According to MACE-MPA-0 (machine-learned potential), CoNi2 in No. 63 (remark: without LO-TO splitting) has a highest Γ-point phonon frequency of 258 cm^-1.
According to r2SCAN, Cd2Zn3Se3Te2 in No. 8 has a hole effective mass (harmonic mean over directions) of 0.261 m0.
At the GLLB-SC level, ZnGaF5 in Immm shows an average electron effective mass of 0.51 m0.
At the SevenNet-l3i5 (machine-learned potential) level, scotlandite (PbSO3) ([010], [100] shear strain component = +1.2%) shows a strain energy of 0.033 meV per atom and a τ of 0.060 GPa.
At the PET-OMat-S (machine-learned potential) level, ZnSn2HgSe4 in No. 10 shows a V/N of 25 Å³/atom.
According to PBEsol, InGa2Al2P5 in No. 21 (remark: doubtful: it relaxed to a cell whose proportions differ from the given one's by over 8%) has a hole effective mass (harmonic mean over directions) of 0.281 m0 and an E − E(I-4m2 ordering) of -3.758 meV per atom.
According to TM, Mg6SnSSe6 in No. 160 (remark: doubtful: it includes the strain energy of another functional's geometry) has an E_form of -1.2 eV per atom.
At the r2SCAN level, Ba2Sr2Zn in I4/mmm (+2.25% uniaxial strain along [100]) shows a unit-cell edge length c of 27.47 angstrom, a volumetric mass density of 3.474 g/cc, an avg. NN distance rNN of 3.801 angstrom, a minimum first-shell distance around Zn of 3.542 angstrom, a longest Zn bond length in the first coordination shell of 3.542 angstrom and an average Poisson strain of -0.620 %.
At the PBEsol level, MnCu2Ga in No. 216 shows a lowest zone-center optical phonon frequency (negative if imaginary) of 167.9 cm^-1.
At the rev-vdW-DF2 level, HfNbPtS6 in P3m1 (+2% uniaxial strain along [11-20]) shows a V/N of 20 Å³/atom.
At the HSE06 level, Mo4AuGeC2 in No. 187 (ε = -2.4% along [11-20], all other strain components zero) shows a density of states within about 0.2 eV of the Fermi energy of 0.394 states/eV per atom, a strain energy of 9.506 meV per atom and a tension-positive uniaxial stress of -9.779 GPa.
According to r2SCAN, PtCu5Al4 in No. 156 (biaxially strained by -1.2% in the (0001) plane) has a V/N of 13 Å³/atom.